Calculated properties

With DFT (r2SCAN), we obtain for Cs2CuF6 (I4/mmm, #139) (remark: the magnetic order is undecided) a largest atom-resolved magnetic moment of 0.52 μ_B, a μ_0M of 0.07 T and a ferromagnetic stabilization energy relative to the lowest competing magnetic order of 0.0 meV per magnetic atom. With DFT (r2SCAN), we obtain for Ta2Cr4SiC4P (Pmma) (remark: the magnetic order is undecided) a largest atom-resolved magnetic moment of 1.96 μ_B, a μ_0M of 0.66 T, an absolute spin polarisation at the Fermi level of 26 % and a ferromagnetic stabilization energy relative to the lowest competing magnetic order of 1 meV per magnetic atom. Calculations on VSbO4Se (P2_1, #4) with r²SCAN+U+rVV10 yield a largest atom-resolved magnetic moment of 1.54 μ_B, a μ_0M of 0.00 T and a ferromagnetic stabilization energy relative to the lowest competing magnetic order of -4 meV per magnetic atom. Calculations on CaCoN (P4_2/mmc, #131) with DFT (r2SCAN) yield a largest atom-resolved magnetic moment of 1.40 μ_B, a μ_0M of 0.00 T and a ferromagnetic stabilization energy relative to the lowest competing magnetic order of -240.9 meV per magnetic atom. With DFT (r2SCAN), we obtain for K5Ba4Ru2Nb8O30 (P4/m, #83) (remark: the magnetic order is undecided) a largest atom-resolved magnetic moment of 0.87 μ_B, a μ_0M of 0.05 T, an absolute spin polarisation at the Fermi level of 98 % and a ferromagnetic stabilization energy relative to the lowest competing magnetic order of -4.1 meV per magnetic atom. With DFT (r2SCAN), we obtain for Pb2ReO4 (Pbam, #55) a largest atom-resolved magnetic moment of 0.76 μ_B, a μ_0M of 0.00 T and a ferromagnetic stabilization energy relative to the lowest competing magnetic order of -124 meV per magnetic atom. Calculations on CrSnF7 (P2_1/c, #14) with r²SCAN+U+rVV10 (remark: the magnetic order is undecided) yield a largest atom-resolved magnetic moment of 2.39 μ_B, a μ_0M of 0.33 T and a ferromagnetic stabilization energy relative to the lowest competing magnetic order of 0.0 meV per magnetic atom. Calculations on Ni2Au (P4/nmm) with DFT (r2SCAN) (remark: the magnetic order is undecided) yield a largest atom-resolved magnetic moment of 0.79 μ_B, a μ_0M of 0.00 T, an absolute spin polarisation at the Fermi level of 0.00 % and a ferromagnetic stabilization energy relative to the lowest competing magnetic order of -1 meV per magnetic atom. Calculations on YCrNbO6 (Pc, #7) with r²SCAN+U (remark: the magnetic order is undecided) yield a largest atom-resolved magnetic moment of 2.02 μ_B, a μ_0M of 0.22 T, an absolute spin polarisation at the Fermi level of 100 % and a ferromagnetic stabilization energy relative to the lowest competing magnetic order of 0.0 meV per magnetic atom. Calculations on Na3Li2Fe3Zr4O15 (P-62m, #189) with DFT (r2SCAN) yield a largest atom-resolved magnetic moment of 3.65 μ_B, a μ_0M of 0.00 T and a ferromagnetic stabilization energy relative to the lowest competing magnetic order of -331 meV per magnetic atom. With DFT (PBEsol), we obtain for FeNiAs (P4/nmm, #129) (remark: the magnetic order is undecided) a largest atom-resolved magnetic moment of 1.40 μ_B, a μ_0M of 0.00 T, an absolute spin polarisation at the Fermi level of 0.00 % and a ferromagnetic stabilization energy relative to the lowest competing magnetic order of -1 meV per magnetic atom. With DFT (r2SCAN), we obtain for La2Co15Ni2 (R-3m, #166) a largest atom-resolved magnetic moment of 1.92 μ_B, a μ_0M of 1.21 T, an absolute spin polarisation at the Fermi level of 67 % and a ferromagnetic stabilization energy relative to the lowest competing magnetic order of 132 meV per magnetic atom. Calculations on ZnAl2TaS6 (Cm, #8) with r²SCAN+rVV10 yield a largest atom-resolved magnetic moment of 0.13 μ_B, a μ_0M of 0.00 T, an absolute spin polarisation at the Fermi level of 39 % and a ferromagnetic stabilization energy relative to the lowest competing magnetic order of 8 meV per magnetic atom. Calculations on V8WGe (C2/m) with DFT (r2SCAN) yield a largest atom-resolved magnetic moment of 0.95 μ_B, a μ_0M of 0.00 T, an absolute spin polarisation at the Fermi level of 0.00 % and a ferromagnetic stabilization energy relative to the lowest competing magnetic order of -5 meV per magnetic atom. With DFT (r2SCAN), we obtain for SrNd2Cu2O6 (I4/mmm) (remark: 4f moments left out) a largest atom-resolved magnetic moment of 0.49 μ_B, a μ_0M of 0.00 T and a ferromagnetic stabilization energy relative to the lowest competing magnetic order of -73 meV per magnetic atom. Calculations on Co3NiCu6 (R-3m) with DFT (r2SCAN) (remark: the magnetic order is undecided) yield a largest atom-resolved magnetic moment of 1.98 μ_B, a μ_0M of 0.65 T, an absolute spin polarisation at the Fermi level of 47 % and a ferromagnetic stabilization energy relative to the lowest competing magnetic order of 0.0 meV per magnetic atom. Calculations on Mn2Au3 (I4/mmm, #139) with r²SCAN+rVV10 yield a largest atom-resolved magnetic moment of 4.17 μ_B, a μ_0M of 0.00 T, an absolute spin polarisation at the Fermi level of 0.00 % and a ferromagnetic stabilization energy relative to the lowest competing magnetic order of -93 meV per magnetic atom. Calculations on Ba2Sm2ZnMn2TiO11 (P1, #1) with r²SCANh (remark: 4f moments left out) yield a largest atom-resolved magnetic moment of 3.22 μ_B, a μ_0M of 0.19 T and a ferromagnetic stabilization energy relative to the lowest competing magnetic order of -53 meV per magnetic atom. With r²SCAN+U, we obtain for YMnO2(BO3) (Pmmn, #59) a largest atom-resolved magnetic moment of 2.47 μ_B, a μ_0M of 0.00 T and a ferromagnetic stabilization energy relative to the lowest competing magnetic order of -60 meV per magnetic atom. With DFT (PBEsol), we obtain for Y2CoN2 (I4/mmm) a largest atom-resolved magnetic moment of 1.10 μ_B, a μ_0M of 0.19 T, an absolute spin polarisation at the Fermi level of 82 % and a ferromagnetic stabilization energy relative to the lowest competing magnetic order of 32 meV per magnetic atom. With DFT (r2SCAN), we obtain for TlOsO4 (I4_1/amd, #141) a largest atom-resolved magnetic moment of 0.29 μ_B, a μ_0M of 0.00 T and a ferromagnetic stabilization energy relative to the lowest competing magnetic order of -3.2 meV per magnetic atom. Calculations on Mn3Te4 (P-43m, #215) with DFT (r2SCAN) yield a largest atom-resolved magnetic moment of 4.24 μ_B, a μ_0M of 0.67 T, an absolute spin polarisation at the Fermi level of 100 % and a ferromagnetic stabilization energy relative to the lowest competing magnetic order of 61 meV per magnetic atom. With DFT (r2SCAN), we obtain for La3MoO6 (P21/c) a largest atom-resolved magnetic moment of 1.62 μ_B, a μ_0M of 0.00 T and a ferromagnetic stabilization energy relative to the lowest competing magnetic order of -4 meV per magnetic atom. With DFT (r2SCAN), we obtain for Sr2YFe3O8 (P4/mmm) a largest atom-resolved magnetic moment of 3.68 μ_B, a μ_0M of 0.00 T and a ferromagnetic stabilization energy relative to the lowest competing magnetic order of -345 meV per magnetic atom.